Compound & Case & Functional & Remark & C_Q (e²qQ/h) of ¹⁷O [MHz] \\
\hline
amorphous oxide with a metal composition of In:Ga:Zn = 1:4:1 & O atom (bonded to 1 In, 1 Ga and 1 Zn at 1.86 to 2.20 Å), defect-free quenched configuration #3 & LAK on r2SCAN geometries & such values missed their lab check; a learned potential made the glass; the sign means little, as η is near 1 & 4.74 \\
a-In-Ga-O (cation ratio In:Ga = 1:2) & O atom (bonded to 1 In and 2 Ga; to 1 In and 3 Ga without the defect; 2.28 Å from the defect) at an O vacancy (charge +2; the missing O was bonded to 3 In and 1 Ga; nearest metals Ga at 2.3 Å, In at 2.3 Å, In at 2.4 Å, In at 2.7 Å and Ga at 2.9 Å) & HSE06 on r2SCAN geometries & such values missed their lab check; a learned potential made the glass & 6.67 \\